Al2B2AsP3 (Pm)
functional: DFT (PBEsol)
hole effective mass (harmonic mean over directions): 0.432 m_e
G$_{Hill}$: 70.83 GPa
modulus of elasticity (Hill average): 174.1 GPa
Γ-point frequency of the computational cell's topmost phonon branch: 697.5 cm⁻¹
E$_{mix}$ (ref. AlBP$_{2}$ and AlBAs$_{2}$, both Pmn21): -13.75 meV per atom
ν$_{H}$: 0.229

BaAsBS$_{4}$ (C2/m)
functional: r2SCAN meta-GGA
remark: doubtful
hole effective mass (harmonic mean over directions): 1.477 m_e

NaSr2AsO (P4/mmm, #123)
functional: DFT-LDA
hole effective mass (harmonic mean over directions): 0.160 m_e

ordered Mg$_{0.5}$Cd$_{0.25}$Zn$_{0.25}$S (R3m)
functional: r2SCAN meta-GGA
remark: doubtful: two programs disagree under PBEsol
hole effective mass (harmonic mean over directions): 1.186 m_e

AuLaNaP (F$\bar{4}$3m)
functional: DFT (PBEsol)
hole effective mass (harmonic mean over directions): 0.571 m_e
G$_{Hill}$: 24.50 GPa
modulus of elasticity (Hill average): 65.24 GPa
elastic constant C$_{11}$: 111.9 GPa
elastic constant C$_{12}$: 40.84 GPa

ordered Mg$_{0.4}$Cd$_{0.4}$Zn$_{0.2}$S (I$\bar{4}$m2)
functional: r2SCAN meta-GGA
hole effective mass (harmonic mean over directions): 0.588 m_e

ordered Zn$_{0.75}$Cd$_{0.25}$O (P$\bar{4}$3m)
functional: r2SCAN meta-GGA
hole effective mass (harmonic mean over directions): 0.394 m_e
E$_{mix}$ (ref. ZnO and CdO, both F$\bar{4}$3m): 24.41 meV per atom

Cd$_{2}$AsCl (I$\bar{4}$2d)
functional: r2SCAN meta-GGA
remark: doubtful
hole effective mass (harmonic mean over directions): 2.380 m_e